When layered hexagonal GaN alloyed with In (33.3% of the cation sublattice), flat layers imposed (εxx = εyy = -2% referred to the wurtzite phase's (0001) plane, one SQS realization, Ga32In16N48) is calculated with r2SCAN+rVV10, the effective coordination number of Ga is 3.1, the mean bond length of Ga is 1.849 Å, the effective coordination number of In is 3.6, the mean bond length of In is 2.080 Å, the effective coordination number of N is 3.0 and the mean bond length of N is 1.895 Å.
We ran transition-state theory on ωB97M-V//r2SCAN+rVV10 on the reaction O-H* + O-Hf(NEtMe)3* → (O)2Hf(NEtMe)2* + HNEtMe (later ligand exchange; following O-H* + Hf(NEtMe)4 → O-Hf(NEtMe)3* + HNEtMe; the grafted Hf is bonded to two O and one OH of the surface) on hydroxylated monoclinic-phase HfO2 (001), bridging OH site density 7.6 per nm² (1.06 nm² slab cell) (remark: r2SCAN+rVV10 missed its lab check on barriers) and found that its log10 of the rate constant of crossing the barrier in s⁻¹ (100 °C) is 5.7, its log10 of the rate constant of crossing the barrier in s⁻¹ (200 °C) is 7.2, its log10 of the rate constant of crossing the barrier in s⁻¹ (300 °C) is 8.2 and its log10 of the rate constant of crossing the barrier in s⁻¹ (400 °C) is 8.9.
When gaseous GeMe3(CF3) (name: trimethyl(trifluoromethyl)germane) is calculated with ωB97M-V without VV10//ωB97X-D3(BJ), the dipole moment is 3.18 D.
When AsH3 adsorbed on Si(100)-(2×1), with one NH2 and one H on each dimer, and every NH2 on the same side of the row (coverage 0.85 per nm², intact) is calculated with r2SCAN+rVV10, the net Bader charge on the adsorbate is 0.01 e and the vacuum level shift on adsorption is 0.00 eV.
When the gas-phase dissociative ionization e⁻ + Nb(NtBu)Cl3 → NbCl3⁺ + NtBu + 2 e⁻ is calculated with PBE0-D3(BJ)//ωB97X-D3(BJ) (remark: not checked against measurements), the thermochemical threshold energy at 0 K is 13.50 eV.
When EtSH adsorbed on diamond(100)-(2×1), with one H on each dimer atom (coverage 0.99 per nm², intact) is calculated with r2SCAN+rVV10, the net Bader charge on the adsorbate is -0.01 e and the vacuum level shift on adsorption is -0.23 eV.
When a fully strained (unrelaxed in-plane) epitaxial Ir layer on Pt(100) (film thickness of 3 monolayers) is calculated with r2SCAN+rVV10 (remark: the program warned about an electronic state), the work function is 5.60 eV, the shortest distance from the first layer to substrate Pt is 2.75 Å, the Bader charge per atom of the first layer is 0.05 e, the magnitude of the top layer's Hirshfeld spin moment per atom is 0.00 μB and the top layer's d-band centre relative to the Fermi level is -2.00 eV.
We ran PBEsol on HSE06 geometries on a zinc dopant on a silicon site (ZnSi) in α-quartz silicon(IV) oxide (charge state -1, total spin 1/2, approximate point group C2) and found that its net spin on all the O atoms is 0.83 electrons, its net spin on all the Si atoms is 0.01 electrons and its net spin on all the Zn atoms is 0.16 electrons.
We ran r2SCAN+rVV10//rev-vdW-DF2 on the reaction CH2CHCHO* + O* → CHCHCHO* + OH* on Cu(111) (remark: not checked against measurements) and found that its reaction energy (each species adsorbed separately) is 0.03 eV.
We ran PBE0-D3(BJ)//ωB97X-D3(BJ) on the reaction InCl2I(g) → InCl2(g) + I(g) (remark: not checked against measurements) and found that its bond dissociation energy at 0 K is 2.60 eV.
We ran DFT (PBEsol) on rutile TiO2 with 2 La for Ti and 1 O vacancy in 16 formula units (lowest arrangement found, stress-free, space group P1, the ideal rutile cell's axes a ≤ b, single domain at 0 K and fixed strain) (remark: the same calculation in r2SCAN+rVV10 missed its lab check; the rutile cell is partly reconstructed; the rutile cell can't hold a distortion that may lower it; undoped rutile TiO2 comes out much too soft) and found that its permittivity between fields of ±1 MV/cm (along c) is 89.1, its polarization induced by 1 MV/cm (along c, in the stiffer sense) is 7.30 μC/cm², its energy density stored at 1 MV/cm (along c, in the stiffer sense) is 3.69 J/cm³, its polarization induced by 1 MV/cm (along c, in the softer sense) is 8.30 μC/cm² and its energy density stored at 1 MV/cm (along c, in the softer sense) is 4.34 J/cm³.
When Li on Zn's site in InGaZnO4 (P2/m) (Ga and Zn ordered in rows, charge -1) is calculated with DFT (r2SCAN) (remark: such values missed their lab check), the initial-state O 1s binding-energy shift from the perfect crystal (mean over 4 atoms 2.0 Å from the defect's centre) is -0.82 eV and the initial-state O 1s binding-energy shift from the perfect crystal (one atom 2.4 Å from the defect's centre) is -0.72 eV.
We ran PW6B95-D3(BJ)//ωB97X-D3(BJ) on the protolytic elimination of HCl from CuCl + HI to form CuI in the gas phase (remark: the same calculation in ωB97M-V missed its lab check on transition metals' reaction enthalpies) and found that its reaction enthalpy at 298 K is -45.3 kJ/mol.
We ran r2SCAN+rVV10 on wurtzite GaN with 8.33% Sc on the cation sublattice ((0001) film, εxx = εyy = +2%, single SQS cell (Ga44Sc4N48)) and found that its mean Bader charge of Ga is 1.65 e, its mean Bader charge of Sc is 1.91 e and its mean Bader charge of N is -1.67 e.
When ZB GaN containing 12.5% zinc and 12.5% zirconium (cation basis) (stress-free, Ga36Zn6Zr6N48 SQS supercell, one configuration) is calculated with HSE06 on r2SCAN+rVV10 geometries (remark: this method missed its lab check), the computed band gap (counting any defect levels) is 2.71 eV.
We ran r2SCAN ΔSCF on a Zn atom (with a share of the trapped electrons; neighbours O at 1.98, 1.99 and 2.00 Å; nearest metal In at 2.60 Å; 2.25 Å from the defect) at interstitial H (charge -1; as a hydroxyl; nearest metals Zn at 2.3 Å, Zn at 2.3 Å, Zn at 2.6 Å, Zn at 2.7 Å and Zn at 2.9 Å) in amorphous In-Zn oxide (In:Zn = 1:5) (remark: not checked against measurements; a learned potential made the glass; it may ionize in a larger cell; metals trap two of the electrons, and in HSE06 such forms are almost never as stable as charge +1; without the cell's charged background, about 0.2 eV higher per unit of positive charge) and found that its core-level Zn 2p binding-energy shift (relative to its element's mean in the defect-free film) is -0.22 eV.
We ran harmonic transition-state theory on optB88-vdW//rev-vdW-DF2 on scission of chemisorbed SiH3SiH2SiH2 into adsorbed SiH3SiH2 and adsorbed SiH2 on CsCl-type RuSi(110) with Ru/Si termination (remark: the same calculation in rev-vdW-DF2 missed its lab check on barriers; a bond is so stretched that an adsorbate may be little more than its pieces; the barrier may be too low, as DFT didn't follow the whole path) and found that its log10 of the backward rate constant in s⁻¹ (300 °C, per site at unit coverages) is 7.0.
We ran r2SCAN-D4//ωB97X-D3(BJ) on the gas-phase dissociative electron attachment e⁻ + tBuCl → tBu⁻ + Cl (parent molecule: tert-butyl chloride) (remark: not checked against measurements) and found that its thermochemical threshold energy at 0 K is 3.61 eV.
We ran ωB97M-V without VV10//ωB97X-D3(BJ) on gaseous AlH3(NHMe2) (name: (dimethylamine)trihydridoaluminium) (remark: not checked against measurements) and found that its mean static electronic polarizability is 10.2 Å³.
We ran r2SCAN with HSE06 band edges on K on Ba's site in tetragonal BaTiO3 (P4mm) (in the growth that favours it most, with chemical potentials relative to the elements of -2.27 eV for K and -5.61 eV for Ba) (remark: the perfect host is probably unstable at 0 K; not checked against measurements) and found that its formation energy with Fermi level at valence band top (charge -1) is 1.85 eV and its formation energy with Fermi level in mid gap is 0.20 eV.
When Si3Ge (P-4m2) with Sb on 12.5% of the Ge sites (1.5×10²¹ cm⁻³) (ordered alloy, periodic array of neutral dopants, at the undoped r2SCAN lattice, no spin-orbit coupling) is calculated with TASK on r2SCAN geometries (remark: not checked against measurements; the sampled k-points may miss some valleys), the Fermi level above the conduction band edge (undoped host with as many electrons in jellium) is 0.622 eV.
When tetragonal tantalum trialuminide (I4/mmm) (D022 structure, in tension along [001], other stresses relaxed) is calculated with DFT (r2SCAN), the Young's modulus (at small strain) is 284 GPa.
When a regular N atom near the interface of nitrided SiO2 on the polar faces of 4H-SiC (1.1 Å into the amorphous SiO2 from interface 1, the Si face, (0001), of 4H-SiC against nitrided SiO2, total charge +1, reaction: H in a bond of the channel → H on the interface's N) is calculated with HISS (remark: one path at one site in one model; not checked against measurements), the forward barrier is 0.57 eV.
When the gas-phase reaction Co(Me-amd)2 → Co + CH3NC(CH3)N(CH3)N(CH3)C(CH3)NCH3 (Me-amd: N,N'-dimethylacetamidinate) is calculated with PBE0-D3(BJ) (remark: not checked against measurements; a ground state's spin is unsure), the reaction enthalpy at 298 K is 434.0 kJ/mol and the reaction entropy at 298 K and 1 bar is 99 J/(mol K).
We ran DFT (r2SCAN) on tetragonal ZrO2 (P42/nmc) (coherent with the (101) plane of the polar phase at 0% biaxial strain, in its own most stable orientation) (remark: the same calculation in r2SCAN+rVV10 missed its lab check) and found that its mean static permittivity (at fixed strain) is 54.8, its static permittivity normal to the film (at fixed strain, with its fourfold axis at about 45° to the film's normal) is 46.4, its lowest principal static permittivity (at fixed strain) is 17.9, its middle principal static permittivity (at fixed strain) is 71.4 and its highest principal static permittivity (at fixed strain) is 75.1.
When the gas-phase reaction e + SO2F2 → SOF2 + O⁺ + 2e is calculated with B2GP-PLYP-D3(BJ)//ωB97X-D3(BJ) (remark: not checked against measurements), the thermochemical threshold energy at 0 K is 17.71 eV.
We ran ωB97M-V//ωB97X-D3(BJ) on a reaction intermediate of B(CH3)3 + Zn(C2H5)2 → B(CH2CH3)(CH3)2 + Zn(C2H5)(CH3) (ligand exchange, gas phase) (singlet state, old and new bonds both present) (remark: not checked against measurements) and found that its enthalpy at 298 K relative to the separated reactants is 1.0 kJ/mol.
When gaseous Zr(OMe)3(SMe) (name: (methanethiolato)trimethoxozirconium) is calculated with B2GP-PLYP-D3(BJ)//ωB97X-D3(BJ) (remark: not checked against measurements; the ion is at best metastable; a dipole-bound anion wouldn't show in this basis), the adiabatic electron affinity is -0.20 eV.
When the I1 stacking fault on (0001) in hexagonal aluminium nitride (P6_3mc) (2×10²⁰ h⁺/cm³ in the valence band) is calculated with DFT (r2SCAN) (remark: not checked against measurements), the fault energy is 105 mJ/m².
We ran DFT (PBEsol) on wurtzite GaN with Ca on 16.7% of the cation sites and Ti on 16.7% of the cation sites (stress-free, one quasi-random Ga32Ca8Ti8N48 cell, single domain) (remark: not checked against measurements) and found that its elastic constant C11 is 249 GPa, its elastic constant C12 is 123 GPa, its elastic constant C13 is 106 GPa, its elastic constant C33 is 228 GPa and its elastic constant C44 is 64 GPa.
When Ge on Si's site at the stacking fault (4,1) on (0001) in SiC (P63mc) (4H polytype, Zhdanov numbers counted towards the Si face, charge 0) is calculated with r2SCAN (VASP), the relaxation volume (far from the fault) is 3.0 Å³.
We ran r2SCAN+rVV10 on an isolated slab with 6 metal-atom layers built from bulk P42/nmc HfO2 in the (101) orientation (indexed on a 3.6 × 3.6 × 5.2 Å cell, bare, doped with 1 Ce for Hf per 45 Å² cell, dopants in the outermost cation layer) (remark: this method missed its lab check; the doped film is only metastable) and found that its segregation energy from the film's middle (negative if favorable) is -1.211 eV per Ce.